majindeite (Mo3Mg2O8), (10-10) surface, terminated by half a plane of O over O, from the bulk band edges by r²SCAN+U -> electron affinity 4.27 eV
(001)-oriented KCu2S2O10H2 surface [C2/m], terminated by half a plane of KO2 over S, from the bulk band edges by DFT-HSE06 -> electron affinity 5.89 eV
(010)-oriented ordered Cd0.5Zn0.5S surface [Pmc2_1], terminated by CdS over Zn, from the bulk band edges by DFT-HSE06 -> electron affinity 3.92 eV
(11-1)-oriented La2Ca3Si4 surface [P2_1/c], terminated by half a plane of Ca over La, from the bulk band edges by DFT-HSE06 -> electron affinity 2.15 eV
(100)-oriented type-II clathrate germanium surface [Fd-3m], terminated by 2 Ge over 4 Ge, from the bulk band edges by DFT-r2SCAN -> electron affinity 4.44 eV [lab value: Ge (diamond, Fd-3m): electron affinity 4.13 eV (298 K)]
(010)-oriented C4H16I4N2O2Pb surface [P2_1/c], terminated by H over HI, from the bulk band edges by r²SCAN+rVV10 -> electron affinity 3.38 eV
(100)-oriented IrSr2O5 surface [Pnma], terminated by SrO2 (out of SrIrO2) over O, Ir (out of SrIrO2) and O, from the bulk band edges by DFT-r2SCAN -> electron affinity 4.28 eV
(10-1)-oriented Ta3YN6 surface [P2_1/m], terminated by N over Ta, from the bulk band edges by DFT-r2SCAN -> electron affinity 4.31 eV